Eu2Cu9In8 in R-3m | r²SCAN | shear modulus μ 42 GPa | modulus of elasticity 109 GPa
Sc2La2O in P4/mmm | r²SCAN | shear modulus μ 45 GPa | modulus of elasticity 109 GPa